## BaMgB2O5 [C2], +1% biaxial strain in the (100) plane, other dimensions held
HSE06 hybrid DFT results
calculated energy gap: 6.01 eV

## In2Al2NSb3 [P-4m2]
DFT (PBEsol) results
formation energy: 0.11 eV/atom

## triclinic Sr₂Si₃GeO₁₀ [P1̄]
r2SCAN meta-GGA results
ρ_calc: 4.662 g/cm^3
mean NN distance: 1.765 Å
lattice parameter along the a axis: 5.397 Å
b-axis length: 5.483 Å
cell length c: 6.717 Å
average of the 7 shortest interatomic distances from the Sr site: 2.500 Å

## NaAg2AlF6 [Fm-3m]
HSE06 hybrid DFT results
calculated minimum direct band gap: 4.789 eV

## monoclinic Li₂YScS₄ [P2/m]
HSE06 hybrid DFT results
calculated energy gap: 2.66 eV

## monoclinic CaN₆ [P2₁/m]
DFT (PBEsol) results
ε_s: 8.8

## tetragonal AgIr₇ [P4/mmm], under biaxial strain of -1.5% in the (110) plane
r2SCAN meta-GGA results
ε_zz (z normal to the (110) plane): 1.214 %

## triclinic Nb₃MoW₂Ru₃Ni₃ [P1̄]
DFT (PBEsol) results
v_L (polycrystal): 5.760 km/s
speed of sound (shear waves, polycrystal): 2.891 km/s
elastic-constant Debye temperature T_D: 399.8 K